DFT results

Ti2CuAl in Pmmm was studied in WC (remark: doubtful), where its mean Fermi speed equals 3.006 10⁵ m/s.

WMo3 in P4/mmm was studied in GGA-PBE (remark: doubtful), where its mean Fermi speed equals 5.868 10⁵ m/s.

L12 Pt3Zn in Pm-3m (on the lattice of Pt3Ag) was studied in GGA-PBE (remark: doubtful), where its mean Fermi speed equals 3.806 10⁵ m/s.

Within GGA-PBEsol, Hg2PCl in P3m1 (remark: doubtful) is found to have a mean Fermi speed of 3.791 10⁵ m/s.

Within MS2, cadmium(II) telluride (CdTe) in P63/mmc is found to have a mean Fermi speed of 4.522 10⁵ m/s.

Within WC, AuCu3-type MgPd3 (remark: doubtful) is found to have a mean Fermi speed of 3.268 10⁵ m/s.

Within GGA-PBEsol, Cd2SbBr in P3m1 (on the lattice of Cd2AsBr) (remark: doubtful) is found to have a mean Fermi speed of 5.126 10⁵ m/s.

Within optB88-vdW, CdSb in P4/mmm (on the lattice of InSb) (remark: doubtful) is found to have a mean Fermi speed of 9.753 10⁵ m/s.

Within GGA-PBE, PdAu2Cu in P3m1 (at 8 GPa) (remark: doubtful) is found to have a mean Fermi speed of 7.710 10⁵ m/s.

Within GGA-PBE, CuSb2Au in Cmmm (remark: doubtful) is found to have a mean Fermi speed of 11.36 10⁵ m/s.

CuAl3 in R-3m was studied in GGA-PBEsol (remark: doubtful), where its mean Fermi speed equals 10.16 10⁵ m/s.

Tl2SbBi in P4/mmm (on the lattice of In2SbBi) was studied in PBE+D3(BJ) (remark: doubtful), where its mean Fermi speed equals 5.605 10⁵ m/s.